DFT results

OH-functionalized amorphous SiO$_2$ (4.1 groups/nm²), reaction O-H* + SiMe2Cl2 → O-SiMe2Cl* + HCl (first ligand exchange), in-plane supercell area of 1.45 nm²
functional: rev-vdW-DF2//r2SCAN+rVV10
remark: r2SCAN+rVV10 missed its lab check on barriers; one patch of a glass that a learned potential made
activation barrier (from the adsorbed state): 1.28 eV
transition-state energy (relative to the separated reactants): 0.49 eV
reverse barrier (from the adsorbed products): 1.10 eV
overall barrier (largest rise from any state to a later one, desorption included): 1.28 eV